DFT results

In2GaP2As (space group Cm) was studied in PET-MAD-S 1.6 (machine-learned potential), where its heat of formation equals -0.40 eV per atom. Within DFT-r2SCAN, lanthanum tin sulfide (La6Sn3S2) (space group I4/mmm) is found to have a heat of formation of -1.24 eV per atom. Within DFT-PBEsol, PdPtNi2Si4 (space group P1) (P1 order with 33% unlike pairs) is found to have a heat of formation of -0.63 eV per atom. Co4Ni5 intermetallic (space group I4/mmm) was studied in DFT-PBEsol, where its heat of formation equals -0.01 eV per atom. Within DFT-PBEsol, Zr6CO2 (space group P-31m) is found to have a heat of formation of -1.48 eV per atom. Within DFT-r2SCAN, CsCdP3O6 (space group R3) is found to have a heat of formation of -1.87 eV per atom. NbCoAl intermetallic (space group P-62m) was studied in DFT-PBEsol, where its heat of formation equals -0.38 eV per atom. Within BEEF-vdW, Ta3Ni4 intermetallic (space group I4/mmm) is found to have a heat of formation of -0.28 eV per atom. FePtPdCu intermetallic (space group I-4m2) was studied in MS2, where its heat of formation equals -0.22 eV per atom. Cs3Na3Sb2 (space group P3m1) was studied in DFT-PBEsol, where its heat of formation equals -0.39 eV per atom. calcium lead telluride (CaPb2Te3) (space group I4/mmm) was studied in DFT-PBEsol, where its heat of formation equals -0.79 eV per atom. Within OFR2, Ge7Si2C3 (space group P3m1) (remark: doubtful: it includes the strain energy of another functional's geometry) is found to have a heat of formation of 0.45 eV per atom. Within DFT-PBEsol, GaAlAsSb (space group P2/m) is found to have a heat of formation of -0.03 eV per atom. Ru3Pt2Ni intermetallic (space group C2/m) was studied in MACE-MPA-0 (machine-learned potential), where its heat of formation equals 0.05 eV per atom. Within DFT-r2SCAN, Nb6Ga2C (space group I4/mmm) is found to have a heat of formation of -0.29 eV per atom. MnNbZn6 intermetallic (space group P4/mmm) was studied in DFT-r2SCAN, where its heat of formation equals -0.13 eV per atom. Within DFT-r2SCAN, molybdenum vanadium carbide (MoV2C) (space group Cmcm) is found to have a heat of formation of -0.34 eV per atom. Ba2BiBr (space group R-3m) was studied in DFT-HSE06, where its heat of formation equals -1.66 eV per atom. Within RPA@r²SCAN, CaB2S4 (space group I4/m) is found to have a heat of formation of -1.11 eV per atom. Within RPA@r²SCAN, calcium tin sulfide (CaSn2S3) (space group P-3m1) is found to have a heat of formation of -1.11 eV per atom. CuMoO4 (copper molybdate) (space group P4/nbm) was studied in DFT-PBEsol, where its heat of formation equals -1.34 eV per atom. Measurements on CuMoO4 (P-1) find a formation enthalpy of -225 kcal/mol (298 K). Within DFT (LDA), molybdenum rhenium sulfide (MoReS4) (space group P-3m1) (remark: doubtful: it includes the strain energy of another functional's geometry) is found to have a heat of formation of -0.77 eV per atom. Within DFT-PBEsol, IrGa2Al6 intermetallic (space group P-62m) is found to have a heat of formation of -0.28 eV per atom. Li3SbTe4 (space group Cmmm) was studied in PET-MAD-S 1.6 (machine-learned potential), where its heat of formation equals -0.60 eV per atom.